{"formula": "Na6O2BrCl", "sg": "#225", "xc": "r2SCAN", "calculated max. energy gap near EF [eV]": 2.659, "calculated gap between the highest occupied and lowest unoccupied levels [eV]": 2.659}
{"formula": "rock-salt NaI", "case": "neutral iodine vacancy (VI), 32-atom simulation cell", "expt.": "undoped NaI (Fm-3m): band gap = 5.8 eV", "xc": "HSE06@PBE", "calculated max. energy gap near EF [eV]": 3.209, "calculated gap between the highest occupied and lowest unoccupied levels [eV]": 0.462, "total magnetization of the cell [μ_B]": 1, "maximum atom-resolved spin moment [μ_B]": 0.011}